Compound, Space group, Theory, "Near-Fermi-level density of states (DOS, window half-width ≈ 0.4 eV) [states/eV per atom]"
CrMnFeGa, F-43m, SG4, 0.977